Q: What does hybrid DFT (HSE06) give for Sn on Si's site next to Te on Si's site in diamond cubic Si [Fd-3m] (charge +1, spin 1/2, about C3v symmetry, nucleus: Si with 4 Si at 2.35 to 2.36 Å, 4.47 Å from the atom with the most spin, mean of 3 alike) (remark: probably depends on the cell's size; the isotropic part lacks core polarization)?
A: The smallest-magnitude principal value of the ²⁹Si hyperfine tensor is -16.9 MHz, the intermediate-magnitude principal value of the ²⁹Si hyperfine tensor is -17.1 MHz and the ²⁹Si principal hyperfine coupling constant of largest magnitude is -17.2 MHz.